DFT results

Within DFT-HSE06, AgGe2SbTe4 [Fmm2] is found to have a calculated minimum direct energy gap of 0.39 eV, a calculated electronic band gap Eg with SOC included of 0.10 eV and a calculated direct gap Eg,dir with spin-orbit coupling included of 0.28 eV.

Within DFT-r2SCAN, the dysprosium nickel silicide DyNiSi2 [Cmcm] is found to have a bulk elastic modulus of 134 GPa.